We ran DFT (PBE) on TiPdZn2 (Fm-3m) and found that its density of states within about 0.2 eV of the Fermi level is 0.532 states/eV per atom and its mean Fermi velocity is 3.093 10⁵ m/s.
We ran DFT-LDA on the Co-Cu compound CoCu (No. 65) (under 10 GPa) and found that its density of states within about 0.2 eV of the Fermi level is 1.085 states/eV per atom, its mean Fermi velocity is 2.996 10⁵ m/s, its spin polarisation near the Fermi level is -63.79 % and its largest spin moment on one atom is 1.427 μB.